DFT results

Crystal & Space group & Functional & Volume [Å³/atom] \\
\hline
ScPt$_{6}$Al & P4/mmm & r²SCAN & 15.2 \\